Computed values

1. TlBiTeSe [C2/m]: MACE-MPA-0 (machine-learned potential) lowest Γ-point phonon frequency excluding acoustic modes (imaginary reported as negative) 31.86 cm^-1
2. trigonal ordered CdS<sub>0.5</sub>Se<sub>0.5</sub> [P3m1, No. 156]: DFT-PBEsol lowest Γ-point phonon frequency excluding acoustic modes (imaginary reported as negative) 36.92 cm^-1
3. trigonal Co<sub>3</sub>Cu [P-3m1, No. 164]: MEAM (force field) lowest Γ-point phonon frequency excluding acoustic modes (imaginary reported as negative) 48.71 cm^-1
4. hexagonal vanadium diboride, +0.8% uniaxial strain along [1-100]: PET-OMat-S (machine-learned potential) lowest Γ-point phonon frequency excluding acoustic modes (imaginary reported as negative) 448.9 cm^-1
5. W3VGeSi7 [I4mm]: PET-OMAD-S (machine-learned potential) lowest Γ-point phonon frequency excluding acoustic modes (imaginary reported as negative) 138.5 cm^-1
6. rhombohedral KO<sub>3</sub>Br [R3m, No. 160], +2.4% uniaxial strain along [1-100]: r2SCAN+D3(BJ) lowest Γ-point phonon frequency excluding acoustic modes (imaginary reported as negative) 93.01 cm^-1, mean electronic dielectric constant ε<sub>∞</sub> 2.819, isotropically averaged refractive index n(λ → ∞) 1.679; vs experimental value: unstrained KO3Br (trigonal, R3m): refractive index 1.678 (at 589 nm, in the basal plane)
7. anti-CdCl2-type cesium monoxide, +1% biaxial strain in the (0001) plane: DFT-PBEsol lowest Γ-point phonon frequency excluding acoustic modes (imaginary reported as negative) 51.67 cm^-1, mean electronic dielectric constant ε<sub>∞</sub> 4.615, isotropically averaged refractive index n(λ → ∞) 2.148
8. tetragonal Sr<sub>2</sub>IrSnO<sub>6</sub> [P4/mmm, No. 123]: SevenNet-0 (machine-learned potential) lowest Γ-point phonon frequency excluding acoustic modes (imaginary reported as negative) -77.15 cm^-1
9. antiperovskite Y<sub>3</sub>InC, -1.2% biaxial strain in the (110) plane: PET-OMat-S (machine-learned potential) lowest Γ-point phonon frequency excluding acoustic modes (imaginary reported as negative) 95.70 cm^-1
10. trigonal stannic oxide [P3<sub>2</sub>21, No. 154]: DFT-PBEsol lowest Γ-point phonon frequency excluding acoustic modes (imaginary reported as negative) 96.21 cm^-1
11. ZnSe [P63mc], on the lattice of ZnS: DFT-PBE lowest Γ-point phonon frequency excluding acoustic modes (imaginary reported as negative) 27.45 cm^-1, mean electronic dielectric constant ε<sub>∞</sub> 6.906; vs experimental value: unstrained ZnSe (F-43m): electronic permittivity 5.8
12. tetragonal LuBiSc<sub>2</sub>O<sub>6</sub> [P4/mmm, No. 123]: MACE-MPA-0 (machine-learned potential) lowest Γ-point phonon frequency excluding acoustic modes (imaginary reported as negative) -238.5 cm^-1